Simulation summary

YGe$_{64}$ (space group P$\bar{4}$3m, No. 215), Ge$_{\mathrm{i}}$ / DFT-r2SCAN (remark: with the framework broken) / Ge–host binding energy for a single guest atom -1.56 eV
gamma-Ca2SiO4 (space group Pnma), interstitial Ge / DFT-r2SCAN / Ge–host binding energy for a single guest atom -5.03 eV / relaxation volume of one Ge interstitial 16.5 Å³ / Δμ$_{tot}$ of the cell upon incorporation of a single Ge atom 0.00 μ_B